Crystal  Symmetry  Theory  Hyperbolic bandwidth [eV]  Interband ε_2 averaged over 800–2500 nm
ScAuGaAl  Pmmm  r2SCAN  0.00  30